First-principles data

## bare Ru(0001), band of the rock of CH3 bonded to N (mixed with the antisymmetric N-C stretch of CH3 bonded to N; the 2nd highest in wavenumber of 4 such; 10 modes per cell) at the reacting site after the step Hf(NMe2)4 → Hf(NMe2)3* + NMe2*, 1.0 nm² cell
PBEsol results
remark: not checked against measurements; the product may have lower forms
out-of-plane IR intensity per cell: 3.2 km/mol

## tantalum interstitial in amorphous InGaZnO₄, Fermi level at mid-gap
r2SCAN results
remark: not checked against measurements; a learned potential made the glass; the cell was lower at charge +4, which isn't counted
ground-state charge state: 5 e

## wurtzite ZnO:Ge with 2.08% cation-site substitution and 2.08% of cation sites vacant for charge compensation, stress-free, one quasi-random Zn46GeO48 cell, single domain
r2SCAN results
remark: not checked against measurements
elastic constant C11: 195 GPa
elastic constant C12: 117 GPa
elastic constant C13: 103 GPa
elastic constant C33: 206 GPa
elastic constant C44: 37 GPa

## melt-quenched amorphous InGaZnO₄ (quench rate 3 K/ps), O atom (bonded to 2 In and 2 Zn; 3.62 Å from the defect) at an O vacancy with one H 4.4 Å away (charge +1; as H on metal; the missing O was bonded to 2 Ga and 1 Zn; the metals nearest to the vacant site are Ga at 1.8 Å, Ga at 2.0 Å, Zn at 2.7 Å, Zn at 2.9 Å and Zn at 3.2 Å)
r2SCAN results
remark: not checked against measurements; a learned potential made the glass; without the cell's charged background, about 0.2 eV higher per unit of positive charge; with the core hole its sign may differ
initial-state chemical shift of the O 1s binding energy from its mean in the defect-free film: -0.09 eV
O 1s BE shift (initial state only, same atom, defective minus pristine): 0.10 eV

## SiH₂Cl₂ adsorbate on the clean (111) surface of silver, coverage 0.87 per nm², intact
r2SCAN+rVV10 results
E_def,surf: 0.00 eV
adsorbate contribution to the deformation energy: 0.00 eV
interaction energy between the deformed adsorbate and the deformed surface: -0.48 eV
Ec^nl contribution to E_ads: -0.32 eV
change in vibrational zero-point energy (ZPE) due to adsorption: 0.00 eV
largest harmonic wavenumber of the adsorbed species: 2271 cm^-1

## [Mg(C₂O₄)(OH)(H₂O)₃]- in aqueous media, octahedral, singlet, ligand bound by 2 carboxyl O; ligand, in any protonation state: oxalate
B3LYP-D4/C-PCM with no outer waters results
shortest Mg–O(carboxyl) bond length: 2.059 angstrom
length of the longest magnesium–carboxyl oxygen bond: 2.071 angstrom
bond distance between magnesium and the hydroxyl oxygen: 1.987 angstrom
shortest Mg–O(aqua) bond length: 2.120 angstrom
max. magnesium–water bond length r(Mg–Ow): 2.247 angstrom

## SiO₂ (amorphous, surface OH: 4.1 nm⁻²), band of the antisymmetric Si-Cl stretch of Cl bonded to Si (one mode per cell) at the reacting site before the step O-H* + O-Si(nPr)Cl2* → (O)2Si(nPr)Cl* + HCl (earlier: Si(nPr)Cl3 binds at O-H and loses Cl as HCl), 1.5 nm² cell
PBEsol results
remark: not checked against measurements; one small patch, and a learned potential made the glass; rough, from few k-points
integrated IR absorption intensity per cell, summed over both in-plane polarisations: 200 km/mol

## C (No. 227), lithium interstitial at the Lomer edge dislocation, Burgers vector 1/2⟨110⟩, line along ⟨110⟩, glide plane (001), core structure: 5/7 ring, one defect per 10.1 Å of line
HSE06 on r2SCAN geometries results
remark: the same calculation in r2SCAN missed its lab check in Si; the crystal between the cell's cores is strongly sheared
segregation energy to the dislocation with EF at VBM + 0.03 eV, sign chosen so that positive means attraction: 3.31 eV
segregation energy to the dislocation with EF at VBM + 4.49 eV, sign chosen so that positive means attraction: 6.80 eV

## gaseous Mg(SiMe3)Cl, name: chloro(trimethylsilyl)magnesium
binary-encounter-Bethe (BEB) theory on Hartree-Fock orbitals with an ωB97M-V threshold results
remark: not checked against measurements
electron-impact ionisation rate coefficient for Maxwellian electrons at kT = 2 eV: 6.5e-16 m³/s
electron-impact ionisation rate coefficient for Maxwellian electrons at kT = 3 eV: 4.7e-15 m³/s
electron-impact ionisation rate coefficient for Maxwellian electrons at kT = 5 eV: 2.8e-14 m³/s
electron-impact ionisation rate coefficient for Maxwellian electrons at kT = 10 eV: 1.4e-13 m³/s

## gaseous TaF4Cl, name: chlorotetrafluorotantalum
binary-encounter-Bethe (BEB) theory on G0W0 levels//ωB97X-D3(BJ) results
remark: not checked against measurements
σ_max (total electron-impact ionization): 11.2 Å²
incident electron energy at maximum ionization cross section: 102 eV

## amorphous In-Ga-Zn-O (In:Ga:Zn = 1:3:6), Zn atom (bonded to 4 O; 2.05 Å from the defect) at an O vacancy (charge +2; the missing O was bonded to 1 Ga and 3 Zn; nearest metals Zn at 2.0 Å, Zn at 2.0 Å, Ga at 2.2 Å, Zn at 2.8 Å and Ga at 3.0 Å)
r2SCAN results
remark: such values missed their lab check; a learned potential made the glass; includes a lasting rearrangement of the glass; the sign means little, as η is near 1
C_Q(⁶⁷Zn): -17.6 MHz
electric field gradient asymmetry parameter: 0.93

## TiN (No. 225), ordered alloy formed by replacing 1 out of every 8 Ti atoms with V, neutral Ti7VN8 cell of symmetry Fm-3m
PBEsol results
remark: may be of another magnetic state
average lattice parameter a referred to the host unit cell: 4.187 angstrom